Calculated properties

DD-RSH-CAM run on MgZn7Se8 (F-43m), Ta on Zn's site, an ordered alloy, on the 4b site with 4 Se neighbours at a mean 2.47 Å finished: d_min(Ta–Se), q = +3 = 2.41 Å, tantalum displacement from the lattice site in the +3 charge state = 0.03 Å, d_min(Ta–Se), q = +2 = 2.47 Å, tantalum displacement from the lattice site in the +2 charge state = 0.02 Å, d_min(Ta–Se), q = +1 = 2.53 Å, tantalum displacement from the lattice site in the +1 charge state = 0.02 Å